First-principles data

## Co3 Cu2 Ni2 in R3m, rhombohedral
r2SCAN results
a-axis lattice constant: 2.474 angstrom
c-axis length: 43.08 angstrom

## Al1 Fe1 Mn1 Mo1 V1 in R3m, rhombohedral, Al-site In, 1-in-7 replacement
r2SCAN results
a-axis lattice constant: 4.095 angstrom
c-axis length: 13.02 angstrom
average distance from the impurity site to the 14 nearest atoms: 2.748 angstrom
lattice volume change on a per-atom basis: 1.370 %

## Al4 Ni3 Rh1 in P4/mmm, tetragonal, Rh-site Pt, 1-in-4 replacement
r2SCAN results
N(E) within ~0.4 eV of E<sub>F</sub>: 0.412 states/eV per atom

## Ag1 Cu1 Ge2 La1 in I-4m2, tetragonal, (100) facet, t<sub>film</sub> = 4.3 Å
vdW-DF3-opt2 results
N(E) within ~0.2 eV of E<sub>F</sub>: 0.496 states/eV per atom

## Cd5 Mg1 S1 Te5 in P3m1, trigonal, neutral S-on-Te antisite defect (site 3 of 5), 36-atom supercell, referenced to the pure elements
HSE06 results
remark: doubtful: it includes the strain energy of another functional's geometry
E<sub>f</sub>: -0.26 eV

## Ag2 Cu7 in R-3, rhombohedral, (11-20) facet, t<sub>film</sub> = 4.6 Å
PBEsol results
remark: doubtful
N(E) within ~0.2 eV of E<sub>F</sub>: 0.314 states/eV per atom

## At1 F1 Pb1, Pb-site Ag in a sheet, 1-in-8 replacement
HSE06 results
calculated largest gap near E<sub>F</sub>: 1.800 eV
calculated energy gap between occupied and unoccupied states: 0.000 eV

## C1 S2 Ta2, Ta-site vanadium in a sheet, 1-in-14 replacement
PBEsol results
ΔE<sub>sub</sub>: 0.55 eV

## FeB-type ZrGe, Zr-site Ta, 1-in-16 replacement
LDA results
remark: doubtful: it includes the strain energy of another functional's geometry
ΔE<sub>sub</sub>: 1.61 eV

## Ag1 O2 Sr1 in C2/m, monoclinic
MACE-MPA-0 (machine-learned potential) results
volume per atom: 16.1 A^3/atom

## Cu1 Mg2 Sc1 in I4/mmm, tetragonal
PET-OMat-S (machine-learned potential) results
volume per atom: 19.7 A^3/atom

## D022 VAl<sub>3</sub>, Al-site Ta (site 2 of 2), 1-in-27 replacement
r2SCAN results
a-axis lattice constant: 3.772 angstrom
c-axis length: 8.229 angstrom
average distance from the impurity site to the 12 nearest atoms: 2.752 angstrom
lattice volume change on a per-atom basis: 1.337 %